First-principles data

| Crystal | Case | Functional | Remark | Theoretical band center of the second-lowest in-gap dopant band relative to E_VBM [eV] | Theoretical bottom of impurity band 2 in the band gap, counted from lowest, above the valence-band edge [eV] | Theoretical maximum energy of the second-lowest defect band in the gap above the VBM [eV] | Fractional occupancy of the second-lowest impurity band within the band gap [%] | I weight of the second-lowest in-gap impurity band [%] | Projection onto I's neighbours of the second-lowest in-gap impurity band [%] |
|---|---|---|---|---|---|---|---|---|---|
| monoclinic β-Ga2O3 (C2/m) with 5.56% of the O atoms replaced by I (3.2×10²¹ cm⁻³) | periodic neutral doping, site next to 3 Ga atoms (1 tetrahedral), host r2SCAN lattice, without spin-orbit coupling | HSE06 on r2SCAN geometries | not checked against measurements; the valence band edge is ill-defined | 0.79 | 0.64 | 1.15 | 100 | 42 | 6 |